r2SCAN predicts that a Zn atom (bonded to 4 O; 2.94 Å from the defect) at interstitial H (charge +1; as a hydroxyl; nearest metals Ga at 2.5 Å, Zn at 2.5 Å, Zn at 2.7 Å, Ga at 2.7 Å and Ga at 2.8 Å) in amorphous InGaZnO$_{4}$ (remark: such values missed their lab check; a learned potential made the glass; includes a lasting rearrangement of the glass) has a nuclear quadrupole coupling constant C_Q of ⁶⁷Zn of -20.2 MHz and a η (EFG) of 0.78.
LAK on r2SCAN geometries gives a Zn atom (neighbours O at 1.93, 1.97 and 2.00 Å; H at 1.67 Å; nearest metal Zn at 2.80 Å; 1.67 Å from the defect) at interstitial H (charge -1; as H on metal; nearest metals Zn at 1.7 Å, In at 1.9 Å, Zn at 2.8 Å, Zn at 2.9 Å and Zn at 3.2 Å) in amorphous In-Ga-Zn-O (In:Ga:Zn = 1:3:6) (remark: such values missed their lab check; a learned potential made the glass; usually not the lowest form at this charge; the sign means little, as η is near 1) a nuclear quadrupole coupling constant C_Q of ⁶⁷Zn of 13.0 MHz and a η (EFG) of 0.93.